AsHf2P in P6_3/mmc, neutral vacant As site, 32-atom cell, from the pure elements by rVV10 (remark: doubtful: it includes the strain energy of another functional's geometry) -> formation enthalpy 3.52 eV
Nb3Te2 in I4/mmm, neutral Nb-on-Te antisite, 25-atom cell, Te-rich by HSE06+D3(BJ) (remark: doubtful: it includes the strain energy of another functional's geometry) -> formation enthalpy 3.85 eV